Calculated properties

r2SCAN+rVV10 predicts that a freestanding (001)-oriented HfO$_{2}$ thin film 6 cation layers thick, cut from the ferroelectric orthorhombic Pca2_1 phase (c as the polar axis, (1×2) cell, adsorbates: 2 OH⁻ (positive face) and 2 H⁺ (negative face), defects per 52 Å² cell: 2 Sm_Hf and 1 V_O, dopant site: outermost cation layer at the negative polar face) (remark: not checked against measurements) has a mean effective coordination number of Sm of 5.1, a mean bond length of Sm of 2.300 Å, a mean Bader charge of Sm of 2.17 e, a shortest distance from Sm to Sm of 5.06 Å, a shortest distance from Sm to O vacancy of 1.78 Å and a mean change in the bond vectors far from the dopants of 0.02 Å.